Compound  Case  Method  Remark  Stable charge state across the Al0.25Ga0.75N band gap [e]
a Ga dangling bond (backed by three N) with added Cl near the interface of SiO2 on the polar faces of Al0.25Ga0.75N  0.6 Å into the Al0.25Ga0.75N from interface 1, the metal face, (0001), of Al0.25Ga0.75N against SiO2  HSE  one site in one model; shallow levels aren't counted; a lower structure may be missing; the passivant doesn't stay bonded at the defect; the defect moves or rebonds away from this site  0.00